First-principles data

- rhombohedral Bi$_2$PbPo$_4$ (R$\bar{3}$m, rhombohedral): HSE06+D3 atomic volume 34.5 Å^3/atom